DFT results

When silver zinc aluminum selenide (AgZn$_2$AlSe$_4$) [I$\bar{4}$2m] is calculated with r2SCAN meta-GGA (remark: signs depend on the cell's orientation), the Pockels coefficient (r41) is 2.52 pm/V and the Pockels coefficient (r63) is 2.30 pm/V.

We ran r2SCAN and r2SCAN+rVV10 on CdZnTe2 [P-4m2] (remark: signs depend on the cell's orientation) and found that its Pockels coefficient (r51) is 4.66 pm/V and its Pockels coefficient (r13) is 4.38 pm/V.

We ran r2SCAN meta-GGA on copper hafnium sulfide (Cu$_4$HfS$_4$) [I$\bar{4}$2m] (remark: signs depend on the cell's orientation) and found that its Pockels coefficient (r41) is 2.75 pm/V and its Pockels coefficient (r63) is 2.56 pm/V.

We ran r2SCAN meta-GGA on RhSi$_3$P$_2$ [P1] (remark: signs depend on the cell's orientation) and found that its Pockels coefficient (r61) is 0.49 pm/V, its Pockels coefficient (r22) is -0.37 pm/V, its Pockels coefficient (r11) is -0.33 pm/V, its Pockels coefficient (r42) is -0.28 pm/V, its Pockels coefficient (r23) is -0.25 pm/V and its Pockels coefficient (r21) is 0.20 pm/V.